Computed values

RbPO3 (P21/c), potassium substitutional on rubidium, 1 in 8 by DFT-PBEsol -> ΔE_sub 0.03 eV
Zr6IrSn2 intermetallic (P-62m), indium substitutional on tin, 1 in 6 by r2SCAN+SOC -> ΔE_sub 0.67 eV
TiCu6Al6 (C2/m), Pb substituting for Al (site 2 of 3), 1 in 12 by mBEEF (remark: doubtful: it includes the strain energy of another functional's geometry) -> ΔE_sub 1.89 eV
2H-NbSe2 (P63/mmc), gallium substitutional on niobium, 1 in 8 by DFT-PBEsol (remark: doubtful: it includes the strain energy of another functional's geometry) -> ΔE_sub 2.64 eV
In3AlAs3Sb (Pmm2), P substituting for Sb, 1 in 4 by PET-OMAD-S (machine-learned potential) -> ΔE_sub -0.50 eV
Cd6SSe2Te3 (Cm), Ga substituting for Cd (site 5 of 6), 1 in 18 by hybrid DFT (HSE06) (remark: doubtful: it includes the strain energy of another functional's geometry) -> ΔE_sub 1.35 eV
PtAg5 intermetallic (P-6m2), gold substitutional on silver (site 2 of 3), 1 in 20 by MS0 (remark: doubtful: it includes the strain energy of another functional's geometry) -> ΔE_sub -0.20 eV
In4NP3 (Pmm2), sulfur substitutional on nitrogen, 1 in 4 by DFT (LDA) -> ΔE_sub -1.36 eV
Na5BrI4 (I4/mmm), sulfur substitutional on iodine (site 2 of 2), 1 in 12 by hybrid DFT (HSE06) -> ΔE_sub 2.45 eV
NbCu2Zn3 intermetallic (P4/mmm), lithium substitutional on zinc (14-fold site), 1 in 12 by r2SCAN+SOC (remark: doubtful: it includes the strain energy of another functional's geometry) -> ΔE_sub 0.06 eV
Sr2H3B5O11 (C2), nitrogen substitutional on oxygen (site 6 of 6), 1 in 22 by DFT (LDA) (remark: doubtful: it includes the strain energy of another functional's geometry) -> ΔE_sub 5.34 eV
MgYbGa4 intermetallic (P-6m2), strontium substitutional on ytterbium, 1 in 6 by hybrid DFT (HSE06) (remark: doubtful: it includes the strain energy of another functional's geometry) -> ΔE_sub 0.33 eV